Computed values

B3LYP-D4/C-PCM gives the transition state in the aqueous cleavage of the Ge-H bond of GeH(SiH3)2-H (a cluster model of SiGe) by HF2⁻ with NH4⁺ (3 further explicit waters, etchant at 1 mol/L, its parts already together, direct path with no adduct; at this point: Ge-F forms, Ge-H breaks and H transfer) a Ge(central)–H(leaving) bond length of 1.851 Å, an imaginary-mode frequency νi (magnitude) of 532 cm⁻¹, a forming Ge–F bond distance of 2.057 Å and an entering group–reaction centre–leaving group angle of 179 °.